Calculated properties

| formula | symmetry | case | method | remark | result |
|---|---|---|---|---|---|
| non-crystalline InGaZnO<sub>4</sub> | - | In atom (bonded to 5 O; 3.89 Å from the defect) at an O vacancy (charge +2; the missing O was bonded to 2 In and 1 Zn; nearest metals In at 1.9 Å, In at 2.3 Å, Zn at 2.4 Å, Ga at 3.4 Å and Ga at 3.5 Å) | r2SCAN | not checked against measurements; a learned potential made the glass; includes a lasting rearrangement of the glass; without the cell's charged background, about 0.2 eV higher per unit of positive charge; with the core hole its sign may differ | initial-state In 1s binding-energy shift (relative to its element's mean in the defect-free film) 0.20 eV; initial-state In 1s binding-energy shift (relative to the same atom without the defect) 0.13 eV |
| layered hexagonal (held flat) Al0.67Sc0.33N with B on 16.7% of the cation sites | - | clamped to the wurtzite phase's (0001) plane at -2% biaxial strain, one quasi-random Al24Sc16B8N48 cell | LDA | not checked against measurements | energy relative to the wurtzite film 226.3 meV per formula unit |
| chlorinated monoclinic HfO2(-111), with 9.2 Cl per nm² | - | reaction Hf(HCOO)3* + Cl* + HCOOH(g) → Hf(HCOO)4* + HCl(g) at a top Hf atom (originally bonded to 4 O and 3 Cl), 1.31 nm² cell | r²SCAN+rVV10 | not checked against measurements; includes the strain of a crowded layer; may include a rearrangement of the surface | reaction energy of the ligand's uptake -0.91 eV |
| the reaction Ru(acac)2(CO)2* → Ru(acac)2(CO)* + CO* on Ru(0001) precovered with 7.5 H per nm² | - | 1.59 nm² cell, acac: acetylacetonate | optB88-vdW//rev-vdW-DF2 | the same calculation in rev-vdW-DF2 missed its lab check on clean surfaces' barriers; any barrier to entering the layer is left out | energy of the transition state relative to the gas-phase reactant -2.38 eV |
| unsupported 5-cation-layer (111) slab cleaved from ferroelectric o-Hf<sub>0.5</sub>Zr<sub>0.5</sub>O<sub>2</sub> (Pca21) | - | 5 H<sub>2</sub>O adsorbed for every 45 Å² of each face, alternately stacked Hf and Zr planes, polar direction parallel to c | r²SCAN+rVV10 | not checked against measurements | polar displacement in the film's middle as a share of the bulk's (along the bulk's direction) 75 %; polar displacement of the cations relative to the anions in the film's middle (in-plane magnitude) 0.219 Å; polar displacement of the cations relative to the anions in the film's middle (toward the positive face) 0.062 Å |
| F segregated at the Σ7 (321)[-111] symmetric tilt grain boundary in fcc Ir | - | solute on the Ir site 1.8 Å away from the interface plane, boundary area of 0.83 nm² per solute atom | r2SCAN | this method missed its lab check | segregation energy from a substitutional site in bulk Ir (negative if bound) -1.34 eV |
| gas-phase reaction ScBr3 → ScBr2 + Br | - | - | a collision-limit estimate on ωB97M-V//PBE0-D3(BJ) with Lindemann falloff | not checked against measurements; unsure, as CCSD(T) disagrees | log10 of an upper bound on the rate constant in s⁻¹ (300 °C, in 100 Pa of N2) -23.2 |
| bare W(110) | - | reaction HfCp(NMe2)3 → C11H22HfN3* + H* (by C-H scission; HfCp(NMe2)3 = (cyclopentadienyl)tris(dimethylamido)hafnium) at a full inhibitor layer of 1-hexyne (bound by BuCCH → C6H9* + ½ H2; 5.4 per nm²), 1.48 nm² cell, gas at 10 Pa | transition-state theory on optB88-vdW//r²SCAN+rVV10 | not checked against measurements; from a constrained structure, not a true saddle; the final products' energy is unknown; with estimated vibrations | log10 of the net rate per site in s⁻¹, ignoring competing reactions (150 °C) -61.2; log10 of the net rate per site in s⁻¹, ignoring competing reactions (250 °C) -50.8; log10 of the net rate per site in s⁻¹, ignoring competing reactions (350 °C) -43.8 |
| partially Cl-substituted Si(100)-(2×1):H (one H per dimer atom, 0.8 H nm⁻² exchanged for Cl) | - | reaction H(surface) + HCl(g) → Cl(surface) + H2(g), surface area of 1.18 nm² per cell | HSE06//r²SCAN+rVV10 | r2SCAN+rVV10 missed its lab check on metals | mean reaction energy (from zero up to this coverage) -0.66 eV |
| sublimation 1/3 Cu3(C5HF6N2)3(s) → CuC5F6HN2(g) (C5HF6N2 has SMILES FC(F)(F)c1cc(C(F)(F)F)[n-]n1) | - | molecular solid, P-1, 2 f.u. per primitive cell | rev-vdW-DF2 | this method missed its lab check on differences between like compounds; this functional's sublimation energies depend on the pseudopotentials | static sublimation energy (no vibrations) 302.2 kJ/mol; sublimation enthalpy at 298 K 293.8 kJ/mol |
| gas-phase reaction Ba(NEt2)2 → Ba(NEt2) + NEt2 | - | - | r²SCAN-D4//PBE0-D3(BJ) | not checked against measurements | bond dissociation enthalpy at 298 K 250.4 kJ/mol |
| reaction BCl(OH)(g) → BCl(g) + OH(g) | - | - | CCSD(T)//ωB97X-D3(BJ) | not checked against measurements | bond dissociation energy at 0 K 4.48 eV |
| an O vacancy near the interface of Si2N2O on Si(001) | - | 2.3 Å into the amorphous Si2N2O from interface 2, at a site bonded to 2 Si | HSE06 | one site in one model; one charge is only metastable; includes a wider rearrangement of the stack; this method missed its lab check; includes rebonding | mass-weighted displacement ΔQ between the charge states (+1/0) 16.6 amu^½ Å |
| Ba-substituted polar orthorhombic ZrO<sub>2</sub> with Ba on 3.12% of cation sites and 1.56% of the O sites vacant to compensate it | - | (001)-oriented film, ε = -1% (biaxial), one Zr<sub>31</sub>BaO<sub>63</sub> special quasirandom structure, monodomain, x1 along the long cell axis, x3 along P referenced to fluorite | r²SCAN+rVV10 | not checked against measurements | elastic constant C44 87 GPa; elastic constant C55 89 GPa; elastic constant C66 122 GPa |
| second transition state in the aqueous cleavage of the Si-C bond of Si(OSiH3)3-CH3 (a cluster model of a low-k organosilicate) by water (helped by NH3) | - | 3 further explicit waters, etchant at 1 mol/L, associative path; at this point: Si-C breaks and H transfer | ωB97M-V/SMD//B3LYP-D4 | - | Si-C Wiberg bond order (bond to the leaving group) 0.23; intrinsic atomic orbital charge on the central Si 1.86 e; intrinsic atomic orbital charge on the leaving C -1.01 e |
| amorphous mixed oxide of indium, gallium and zinc in the atomic proportions 5:1:6 | - | In atom (neighbours O at 2.07, 2.07, 2.09 and 2.13 Å; H at 2.28 Å; nearest metal Zn at 3.22 Å; 2.28 Å from the defect) at interstitial H (charge 0; as H on metal; nearest metals Zn at 1.7 Å, In at 2.3 Å, In at 2.5 Å, In at 3.1 Å and Zn at 3.2 Å) | HSE06 on r²SCAN geometries | a learned potential made the glass; the structure isn't a minimum in HSE06; this method's Ga and In couplings were 30 to 70% too small in two measured radicals; the isotropic part lacks core polarization; this form is never the stable one in HSE06 | isotropic ¹¹⁵In hyperfine coupling -192 MHz; principal ¹¹⁵In hyperfine value (smallest in size) -182 MHz; principal ¹¹⁵In hyperfine value (middle in size) -196 MHz; principal ¹¹⁵In hyperfine value (largest in size) -199 MHz |
| Cu (copper) | Fm-3m, no. 225 | substitutional W | PBEsol on r²SCAN geometries | not checked against measurements | solution energy (against bulk W) 2.11 eV |
| freestanding (100)-oriented monoclinic ZrO<sub>2</sub> (P21/c) thin film with a thickness of 3 cation layers | - | clean surface | r²SCAN+rVV10 | not checked against measurements | surface energy (mean of both faces) 2.3 J/m²; energy relative to the bulk monoclinic (P21/c) phase 1329.9 meV per cation; magnitude of the difference between its faces' vacuum levels 1.17 eV |
| single I-for-Ta substitution 0.8 Å under the terminating Si plane of TaSi<sub>2</sub>(10-12) | - | I moves off-site on relaxation | rev-vdW-DF2 | this method missed its lab check on pure metals; a host atom moved far off its site | substitution energy (I taken from gaseous HI minus ½ H2, Ta returned to solid Ta) 0.54 eV |
| the aqueous cleavage of the Si-F bond of Si(OH)3-F by water (helped by NH4⁺) | - | 3 further explicit waters, etchant at 1 mol/L, an alternative to the lowest path found, associative path | LC-ωPBE-D3(BJ)/SMD//B3LYP-D4 | this method missed its lab check | Gibbs energy barrier at 25 °C (largest rise from the reactants or any minimum reached first) 83.8 kJ/mol |
| vacant O site near the boundary between non-crystalline Y<sub>2</sub>O<sub>3</sub> and non-crystalline SiO<sub>2</sub> | - | 0.7 Å into the amorphous Y2O3 from interface 1, total charge +1, reaction: H in the O vacancy → the vacancy + H on a nearby anion | r²SCAN + harmonic transition-state theory | one path at one site in one model; only H's modes are counted; no tunnelling; not checked against measurements | kinetic isotope effect on the forward rate, hydrogen over deuterium (at 125 °C) 1.9; kinetic isotope effect on the forward rate, hydrogen over deuterium (at 400 °C) 1.6 |
| hydrogenated amorphous silicon, with 10% H (modelled as H12Si108) | - | reaction Si-Si + H2 → Si-H + H-Si of one molecule with one Si-Si bond, at one 2.43 Å bond picked for a low product, with the attacked Si bonded to 4 Si, and the leaving Si to 4 Si at angles of 62°, 91° and 119° to the bond | r²SCAN+rVV10 | a learned potential made the glass; some cells of the glass have a lower form; the highest of 2 saddles; a higher saddle may lie on the way | zero-point correction to the transition-state energy (relative to the free gas and the empty glass) 0.06 eV |
| HCHO on the Al/Ir-terminated (110) surface of IrAl | - | - | r²SCAN+rVV10//rev-vdW-DF2 | the same calculation in rev-vdW-DF2 missed its lab check | adsorption energy (negative if bound) -1.59 eV; formation energy (against CH4(g), H2O(g) and H2(g)) 1.03 eV |
| N on O's site in amorphous In-Zn oxide (In:Zn = 1:5) | - | at an O site originally bonded to Zn at 2.02 Å, Zn at 2.04 Å, Zn at 2.05 Å, In at 2.30 Å | DD-PBE0 | a learned potential made the glass; not checked against measurements, and a related check on crystals missed; one site in one model | reaction energy of filling the O vacancy (negative if favourable) (from ½N2, charge 0 when empty and -1 when filled, Fermi level at the conduction band minimum) -0.24 eV; reaction energy of filling the O vacancy (negative if favourable) (from ½N2, charge +2 when empty and -1 when filled, Fermi level at the conduction band minimum) -0.68 eV |
| amorphous In-Zn-O with In:Zn = 5:1 | - | O atom (bonded to 3 In; 3.49 Å from the defect) at an O vacancy (charge +2; the missing O was bonded to 3 In and 1 Zn; nearest metals Zn at 2.5 Å, In at 2.6 Å, In at 2.7 Å, In at 2.7 Å and In at 3.0 Å) | HSE06 on r²SCAN geometries | such values missed their lab check; a learned potential made the glass | quadrupole coupling C_Q of ¹⁷O 4.14 MHz |
| antipolar Pbca-ZrO<sub>2</sub> with 12.5% of the host cations replaced by lutetium and 3.12% of the oxygen sites left vacant to compensate | - | zero pressure, one Zr<sub>28</sub>Lu<sub>4</sub>O<sub>62</sub> SQS | r2SCAN | not checked against measurements | calculated band gap (counting any defect levels) 4.2 eV |
| amorphous mixed oxide of indium, gallium and zinc in the atomic proportions 3:1:2 | - | O atom (bonded to 3 In and 1 Zn; 2.86 Å from the defect) at an O vacancy holding one H (charge +1; as H on metal; the missing O was bonded to 3 In and 1 Zn; nearest metals Zn at 1.8 Å, In at 2.1 Å, In at 2.5 Å, In at 2.6 Å and Zn at 3.6 Å) | r2SCAN | not checked against measurements; a learned potential made the glass; without the cell's charged background, about 0.2 eV higher per unit of positive charge; with the core hole its sign may differ | initial-state O 1s binding-energy shift (relative to its element's mean in the defect-free film) 0.34 eV; initial-state O 1s binding-energy shift (relative to the same atom without the defect) 0.24 eV |
| isolated Co adatom on a monolayer of Ni grown pseudomorphically on Co(0001) | - | - | RPBE | not checked against measurements; the added element's arrangement is assumed | hopping diffusion barrier in the easiest direction 0.100 eV |
| clean (001) face of TiSi<sub>2</sub> in the C54 structure | - | surface Si atom (bonded to 3 Si and 4 Ti, and to Al of the adsorbate; 0.4 Å below the adsorbate-free surface's top heavy atom) beside intact adsorbed AlCl3, surface coverage 0.64 nm⁻² | r²SCAN ΔSCF on r²SCAN+rVV10 geometries | its lab check passed, but had no case like this; the thin slab distorts; the surface is metastable, as it has a lower form; at best metastable, as a reacted form is lower; a bond of the surface opens | core-level Si 2p3/2 binding energy (from the Fermi level, calibrated to one measured line) 98.94 eV; core-level Si 2p3/2 binding-energy shift (relative to the substrate's own line) -0.04 eV; initial-state part of the Si 2p3/2 shift (relative to the substrate's own line) -0.10 eV; final-state (screening) part of the Si 2p3/2 shift (relative to the substrate's own line) 0.06 eV |
| dried amorphous SiO2, with strained, exposed Si and 1.4 free OH per nm² | - | C atom (in C3H5O2; bonded to 2 O and C) of reacted EtCOOH (split into C3H5O2 (on Si) and H (on O)), coverage 0.69 per nm² | HSE06 ΔSCF on r²SCAN+rVV10 geometries | not checked against measurements; one small patch, and a learned potential made the glass; the surface is metastable, as it has a lower form; other products may be lower; less sure, as electrons probably drifted into a level that the hole pulls down | core-level C 1s binding-energy shift (relative to C bonded to 2 O and C in gaseous EtCOOH) 0.02 eV |
| the reaction Al(N(CH3)2)(iPr-amd)* → Al(iPr-amd)* + N(CH3)2* on Al-terminated θ-CuAl2(001) | - | iPr-amd: N,N'-diisopropylacetamidinate | rev-vdW-DF2 | - | Al-N distance in the transition state (breaking bond) 3.21 Å; magnitude of the transition state's imaginary frequency (rigid slab) 83 cm-1; net Bader charge on the adsorbate in the transition state -0.76 e; zero-point correction to the forward barrier -0.09 eV |
| TiB<sub>2</sub> (titanium diboride) | P6/mmm, no. 191 | vacancy-assisted Ru migration, Ti sublattice, paired with V_Ti, rich limits at the elemental references or the onset of spontaneous vacancy formation, other compounds not considered | optB86b-vdW on r²SCAN geometries | the same calculation in r2SCAN missed its lab check; may not be converged with the cell's size; diffusion in real samples may be far faster | activation energy of diffusion with equilibrium vacancies (Ti-rich) 10.20 eV; activation energy of diffusion with equilibrium vacancies (B-rich) 6.91 eV |